{"compound": "(101) surface of α-cristobalite SiO2 with OCH3 at a coverage of 4.9 nm⁻²", "system": "C atom (in CO; bonded to O, and to O and C of the surface) of reacted CO (turned into C2H3O (with CH3 from the slab, on O)), coverage 0.61 per nm²", "method": "PBEsol ΔSCF on r2SCAN+rVV10 geometries", "remark": "not checked against measurements; other products may be lower; less sure, as electrons probably drifted into a level that the hole pulls down", "C 1s binding energy shift relative to C bonded to O in gas-phase CO [eV]": -2.78}
{"compound": "OH-terminated m-ZrO2(-111) (4.5 bridging OH nm⁻²)", "system": "C atom (bonded to 3 H and S) of intact adsorbed MeSO3H, coverage 0.75 per nm²", "method": "HSE06 ΔSCF on r2SCAN+rVV10 geometries", "remark": "not checked against measurements; at best metastable, as a reacted form is lower; a bond of the surface opens", "ΔEB(C 1s) relative to gas-phase MeSO3H (C bound to 3 H and S) [eV]": -1.65}
{"compound": "ZnO(0001) (wurtzite, hydroxylated, 5.6 bridging OH/nm²)", "system": "C atom (in C4H10In; bonded to 2 H, C and In; one of 2 alike) of the adsorbed product of the step O-H* + InEt3 → O-InEt2* + C2H6, coverage 0.92 per nm²", "method": "r2SCAN ΔSCF on r2SCAN+rVV10 geometries", "remark": "not checked against measurements; the slab has an unscreened polarization field; the product may have lower forms", "core-level C 1s binding-energy shift (relative to C bonded to 2 H, C and In in gaseous InEt3) [eV]": -2.02, "initial-state part of the C 1s shift (relative to C bonded to 2 H, C and In in gaseous InEt3) [eV]": -1.03, "final-state (screening) part of the C 1s shift (relative to C bonded to 2 H, C and In in gaseous InEt3) [eV]": -0.99}
{"compound": "(110) surface of molybdenum with a 2×1 superstructure of oxygen in threefold hollows at half-monolayer coverage", "system": "C atom (bonded to H, 2 C and Ru; one of 4 alike) of intact adsorbed tricarbonyl(1,3-cyclohexadiene)ruthenium, coverage 0.89 per nm²", "method": "RPBE ΔSCF on r2SCAN+rVV10 geometries", "remark": "not checked against measurements; a bond of the surface opens", "core-level C 1s binding-energy shift (relative to C bonded to H, 2 C and Ru in gaseous Ru(chd)(CO)3, a mean over 4 such atoms, after adding the adsorbate-free surface's work function) [eV]": -1.43}
{"compound": "clean (111) surface of copper", "system": "C atom (in C2H5; bonded to 2 H and C, and to 2 Cu of the surface) of the adsorbed product of the step ZnEt* → Zn* + Et* (earlier: ZnEt2 dissociates at its bond to Et), coverage 1.14 per nm²", "method": "r2SCAN ΔSCF on r2SCAN+rVV10 geometries", "remark": "not checked against measurements; the product may have lower forms", "C 1s core-level shift vs. C bonded to 3 H and C in gaseous DEZ (adsorbate-free surface work function added) [eV]": -2.04, "initial-state part of the C 1s shift (relative to C bonded to 3 H and C in gaseous ZnEt2, after adding the adsorbate-free surface's work function) [eV]": 1.64, "final-state (screening) part of the C 1s shift (relative to C bonded to 3 H and C in gaseous ZnEt2, after adding the adsorbate-free surface's work function) [eV]": -3.68}
{"compound": "a-Si3N4 carrying 4.3 F and 4.3 NH per square nanometre", "system": "C atom (in C2H3O2; bonded to 2 O and C) of reacted acetic acid (split into C2H3O2 (on Si) and H (on N)), coverage 0.86 per nm²", "method": "PBEsol ΔSCF on r2SCAN+rVV10 geometries", "remark": "not checked against measurements; one small patch, and a learned potential made the glass; the surface is metastable, as it has a lower form; other products may be lower; less sure, as electrons probably drifted into a level that the hole pulls down", "ΔBE(C 1s) vs. C bonded to 2 O and C in AcOH(g) [eV]": -1.30}
{"compound": "Ru(0001) with 1 ML of H in fcc sites", "system": "C atom (in C12H33HfN4, which has no bond to the surface; bonded to 3 H and C; one of 4 alike) of reacted Hf(NEtMe)4 (turned into C12H33HfN4 (with H from the slab, with no bond to the surface)), coverage 0.63 per nm²", "method": "PBEsol ΔSCF on r2SCAN+rVV10 geometries", "remark": "not checked against measurements; other products may be lower; the hole is probably overscreened in this small cell", "core-level C 1s binding-energy shift (relative to C bonded to 3 H and C in gaseous Hf(NEtMe)4, after adding the adsorbate-free surface's work function) [eV]": 0.26}
{"compound": "SnO2(110) (rutile), hydroxylated, with 4.7 terminal OH/nm² and 4.7 bridging OH/nm²", "system": "C atom (in CH4InO; bonded to 3 H and In) of the adsorbed product of the step O-InMe2* + H2O → O-InMe(OH)* + CH4 (earlier: InMe3 binds at O-H and loses Me as CH4), coverage 0.78 per nm²", "method": "r2SCAN ΔSCF on r2SCAN+rVV10 geometries", "remark": "not checked against measurements; the product may have lower forms", "C 1s core-level shift relative to C bonded to 3 H and In in gas-phase InMe3 [eV]": 0.47, "initial-state component of the C 1s core-level shift (CLS) with respect to C bonded to 3 H and In in the free InMe3 molecule [eV]": 1.41, "core-hole screening contribution to the carbon 1s shift relative to C bonded to 3 H and In in gaseous InMe3 [eV]": -0.94}
{"compound": "(110) surface of tungsten with a 2×1 superstructure of oxygen in threefold hollows at half-monolayer coverage", "system": "C atom (in C5MoO5; bonded to O and Mo; one of 5 alike) of reacted Mo(CO)6 (split into C5MoO5 (on O) and CO (on W)), coverage 0.88 per nm²", "method": "RPBE ΔSCF on r2SCAN+rVV10 geometries", "remark": "not checked against measurements; other products may be lower", "C 1s core-level shift (work function of the adsorbate-free surface added) with respect to C bound to O and Mo in gaseous molybdenum hexacarbonyl [eV]": -2.28}
{"compound": "4H-SiC", "space_group": "P63mc, No. 186", "system": "Si-on-C antisite defect complexed with Cl substituting for C, 4H polytype, charge +3, on the C site with 4 Si at 1.89 Å, atom: C with 4 Si at 1.82 to 1.91 Å, 3.2 Å from the defect", "method": "PBEsol ΔSCF on r2SCAN geometries", "remark": "such values missed their lab check", "C 1s core-level shift relative to the same site in the perfect crystal [eV]": 1.35, "C 1s binding energy minus its site-averaged value in the defect-free lattice [eV]": 1.32}
{"compound": "bare β-Ga2O3(010)", "system": "C atom (in C4H10Ga; bonded to 2 H, C and Ga; C-C 1.53 Å, C-Ga 1.96 Å) of reacted GaEt3 (split into C4H10Ga (on O) and C2H5 (on Ga)), coverage 0.73 per nm²", "method": "HSE06 ΔSCF on r2SCAN+rVV10 geometries", "remark": "not checked against measurements; the surface is metastable, as it has a lower form; other products may be lower", "C 1s binding energy shift referenced to C bonded to 2 H, C and Ga in gaseous triethylgallium [eV]": 0.10}
{"compound": "bare GaN(10-10)", "system": "C atom (bonded to 3 H and C; one of 2 alike) of intact adsorbed AlMe2(OiPr), coverage 1.01 per nm²", "method": "PBEsol ΔSCF on r2SCAN+rVV10 geometries", "remark": "not checked against measurements; at best metastable, as a reacted form is lower", "C 1s CLS (zero at C attached to 3 H and C in gas-phase Me2AlOiPr) [eV]": -0.83}
{"compound": "clean (111) surface of iridium", "system": "C atom (bonded to 2 H, N and C; one of 2 alike) of intact adsorbed HNEt2, coverage 0.98 per nm²", "method": "r2SCAN ΔSCF on r2SCAN+rVV10 geometries", "remark": "not checked against measurements", "core-level C 1s binding-energy shift (relative to C bonded to 2 H, N and C in gaseous HNEt2, after adding the adsorbate-free surface's work function) [eV]": -0.33, "initial-state part of the C 1s shift (relative to C bonded to 2 H, N and C in gaseous HNEt2, after adding the adsorbate-free surface's work function) [eV]": 2.03, "final-state (screening) part of the C 1s shift (relative to C bonded to 2 H, N and C in gaseous HNEt2, after adding the adsorbate-free surface's work function) [eV]": -2.36}
{"compound": "(001)-oriented anatase TiO2 after surface hydroxylation (4.7 × 10¹⁴ terminal OH groups/cm²)", "system": "C atom (bonded to H, O and C, and to O of the surface) of intact adsorbed butanal, coverage 0.78 per nm²", "method": "r2SCAN ΔSCF on r2SCAN+rVV10 geometries", "remark": "not checked against measurements; the real surface's full reconstruction is left out; at best metastable, as a reacted form is lower; a bond of the surface opens", "core-level C 1s binding-energy shift (relative to C bonded to H, O and C in gaseous butanal) [eV]": 0.04, "initial-state part of the C 1s shift (relative to C bonded to H, O and C in gaseous butanal) [eV]": 1.88, "final-state (screening) part of the C 1s shift (relative to C bonded to H, O and C in gaseous butanal) [eV]": -1.84}
{"compound": "bare monoclinic-phase HfO2 (-111) substrate", "system": "C atom (in C6H16NSi; bonded to 3 H and C; one of 4 alike) of reacted SiH3(NiPr2) (split into C6H16NSi (on O) and H (on Hf)), coverage 0.76 per nm²", "method": "r2SCAN ΔSCF on r2SCAN+rVV10 geometries", "remark": "not checked against measurements; other products may be lower", "ΔBE(C 1s) vs. C bonded to 3 H and C in SiH3(NiPr2)(g) [eV]": -0.25, "C 1s BE shift due to initial-state effects (ref. C bound to 3 H and C in SiH3(NiPr2) vapour) [eV]": 0.76}
{"compound": "hydroxylated hexagonal La2O3(0001) surface at a coverage of 10.0 OH nm⁻²", "system": "C atom (bonded to O and 2 C, and to O of the surface) of intact adsorbed acetylacetone (enol), coverage 0.83 per nm²", "method": "PBEsol ΔSCF on r2SCAN+rVV10 geometries", "remark": "not checked against measurements; one of several forms of this termination; the surface is metastable, as it has a lower form; at best metastable, as a reacted form is lower; a bond of the surface opens; a little less sure, as it converged slowly", "ΔBE(C 1s) vs. C bound to O and 2 C in Hacac(g), with bonds of 1.25, 1.43 and 1.50 Å to heavy atoms [eV]": -1.58}